DFT results

[DFT (PBE)] hexagonal GaSe in P6_3/mmc, (10-10) slab, film 13.3 angstroms in thickness: surface formation energy = 0.29 J/m2
[r²SCAN+rVV10] monoclinic N2OTiZr in Cc, (0 1 0) slab, film 10.8 angstroms in thickness (remark: doubtful: it includes the strain energy of another functional's geometry): surface formation energy = 1.73 J/m2
[DFT (r2SCAN)] rhombohedral BaPb3 in R-3m, (0001) slab, film 14.2 angstroms in thickness (remark: doubtful: it includes the strain energy of another functional's geometry): surface formation energy = 0.38 J/m2
[PET-OMat-S (machine-learned potential)] K in Im-3m, (001) surface, 7.8 Å film: surface formation energy = 0.08 J/m2 [measured: K (bcc, Im-3m): mean surface energy = 0.149 J/m²]
[MACE-MPA-0 (machine-learned potential)] trigonal Al2CNTi4 in P-3m1, (10-10) slab, film 10.5 angstroms in thickness: surface formation energy = 2.55 J/m2
[MACE-MPA-0+D3(BJ) (machine-learned potential)] orthorhombic LaO4Ta, (0 1 0) slab, film 7.5 angstroms in thickness: surface formation energy = 0.96 J/m2
[PW91] L10 GaMn in P4/mmm, (1 1 0) slab, film 11.3 angstroms in thickness (remark: doubtful: it includes the strain energy of another functional's geometry): surface formation energy = 1.27 J/m2
[rSCAN] ScVSi2 in Pmn21, (100) surface, 5.4 Å film (remark: doubtful: it includes the strain energy of another functional's geometry): surface formation energy = 1.72 J/m2
[PET-MAD-S 1.6 (machine-learned potential)] trigonal NTiW in P3m1, (11-20) slab, film 4.5 angstroms in thickness: surface formation energy = 2.98 J/m2
[MEAM (force field)] monoclinic CoCu in C2/m, (1 0 0) slab, film 8.2 angstroms in thickness: surface formation energy = 1.41 J/m2
[SevenNet-l3i5+D3(BJ) (machine-learned potential)] rhombohedral CdTe2Zn in R3m, (11-20) slab, film 6.6 angstroms in thickness: surface formation energy = 0.38 J/m2
[PET-OMat-S (machine-learned potential)] MnFeNi2 in I-4m2, (100) surface, 7.0 Å film (remark: not the ground state): surface formation energy = 2.31 J/m2
[DFT (LDA)] tetragonal Ge2LaNi2 in I4/mmm, (1 0 0) slab, film 6.2 angstroms in thickness (remark: doubtful: it includes the strain energy of another functional's geometry): surface formation energy = 1.59 J/m2
[PBE+D3] hexagonal Br2Cs3H in P-6m2, (11-20) slab, film 4.9 angstroms in thickness (remark: doubtful: it includes the strain energy of another functional's geometry): surface formation energy = 0.21 J/m2
[r²SCAN+rVV10] ilmenite-type LiNbO3 in R-3, (0001) slab, film 4.7 angstroms in thickness: surface formation energy = 0.47 J/m2
[MACE-MPA-0 (machine-learned potential)] orthorhombic CoFe2Ni in Pmmm, (1 1 0) slab, film 4.1 angstroms in thickness: surface formation energy = 1.97 J/m2
[SevenNet-0 (machine-learned potential)] Cu2Al3 in R-3m, (10-11) surface, 9.8 Å film: surface formation energy = 0.89 J/m2
[SevenNet-l3i5 (machine-learned potential)] hexagonal AlGeSr in P-6m2, (11-20) slab, film 12.9 angstroms in thickness: surface formation energy = 0.63 J/m2
[DFT (PBE)] rhombohedral KS2Y in R-3m, (11-20) slab, film 4.0 angstroms in thickness: surface formation energy = 0.49 J/m2
[AM05] MgZnSe2 in P3m1, (11-20) surface, 6.1 Å film: surface formation energy = 0.40 J/m2
[SCAN] orthorhombic CsI3 in Pnma, (0 1 0) slab, film 10.2 angstroms in thickness (remark: doubtful: it includes the strain energy of another functional's geometry): surface formation energy = 0.08 J/m2
[PET-OMat-S (machine-learned potential)] InAl2As3 in P3m1, (11-20) surface, 4.1 Å film: surface formation energy = 0.48 J/m2
[DFT (r2SCAN)] trigonal InN3Sc2 in P-3m1, (10-10) slab, film 8.4 angstroms in thickness: surface formation energy = 3.04 J/m2
[MACE-MPA-0 (machine-learned potential)] dhcp Co, (0001) slab, film 9.9 angstroms in thickness: surface formation energy = 2.24 J/m2 [measured: Co (Fm-3m): mean surface energy = 1.95 J/m² (solid-vapour, near melting point)]
[DFT (PBEsol)] RhGe in Pnma, (100) surface, 11.4 Å film (remark: doubtful: it includes the strain energy of another functional's geometry): surface formation energy = 2.25 J/m2
[DFT (PBE)] orthorhombic GeNiPtSi in Pmn2_1, (1 0 0) slab, film 5.3 angstroms in thickness (remark: doubtful: it includes the strain energy of another functional's geometry): surface formation energy = 1.42 J/m2
[DFT (r2SCAN)] trigonal Ge3SSeTe in P3m1, (11-20) slab, film 9.9 angstroms in thickness (remark: doubtful: it includes the strain energy of another functional's geometry): surface formation energy = 0.18 J/m2
[DFT (PBE)] monoclinic IrPtSi2 in P2_1/m, (0 1 0) slab, film 7.2 angstroms in thickness: surface formation energy = 1.84 J/m2
[DFT (PBE)] Ti2CoAl3 in P4mm, (110) surface, 6.1 Å film (remark: doubtful: it includes the strain energy of another functional's geometry): surface formation energy = 1.70 J/m2
[RPBE] tetragonal As3Ga2In in I-4m2, (1 0 0) slab, film 6.2 angstroms in thickness (remark: doubtful: it includes the strain energy of another functional's geometry): surface formation energy = 0.47 J/m2
[DFT (PBEsol)] monoclinic Cd3HgTe5Zn in Cm, (0 1 0) slab, film 9.1 angstroms in thickness: surface formation energy = 0.25 J/m2
[DFT (PBEsol)] Cu2TlS2 in I4/mmm, (101) surface, 7.1 Å film: surface formation energy = 0.44 J/m2